Cs2Ni2PtSe4 (space group Fmmm) was studied in r²SCAN+rVV10 shifted to the HSE06 gap, where its computed blueshift of the absorption onset from the bandgap equals 0.15 eV, its lowest photon energy with direct absorption coefficient α_dir ≥ 10 μm⁻¹ equals 2.18 eV, its direct absorption coefficient at 589 nm equals 1.8 per μm and its limiting efficiency of a 0.5-micrometre-thick solar cell based on the direct absorption spectrum equals 19.0 %.
CaInGaBi (space group Pmmm, No. 47) was studied in r²SCAN+rVV10, where its shear modulus equals 17.5 GPa, its Young's modulus of elasticity equals 46.4 GPa, its Poisson coefficient equals 0.32, its ρ equals 7.02 g/cc, its inverse volume compressibility equals 43.2 GPa and its universal anisotropy index A^U equals 0.14.